Calculated properties

A gain peak (mostly the umbrella of CH3 bonded to C) in the infrared difference spectrum (after less before, reacting groups only, field normal to the surface, 20 cm-1 line width) of the step O-H* + O-Si(nPr)Cl2* → (O)2Si(nPr)Cl* + HCl (earlier: Si(nPr)Cl3 binds at O-H and loses Cl as HCl) on a-SiO<sub>2</sub> (4.1 OH/nm²) (1.5 nm² surface cell) was studied in r2SCAN+rVV10 (remark: not checked against measurements; one small patch, and a learned potential made the glass; the product may have lower forms), where its height-matched single-line IR intensity gained per simulation cell equals 1.4 km/mol.
Within r2SCAN+rVV10, a gain peak (mostly the symmetric C-H stretch of CH3 bonded to Si) in the infrared difference spectrum (after less before, reacting groups only, field normal to the surface, 20 cm-1 line width) of the step SiH3CH3(g) → SiH2CH3* + H* (at two bonded surface atoms (bare Si and bare Si)) on Si(110) surface with all other sites capped by H (1.3 nm² surface cell) (remark: not checked against measurements; the product may have lower forms) is found to have a height-matched single-line IR intensity gained per simulation cell of 1.9 km/mol.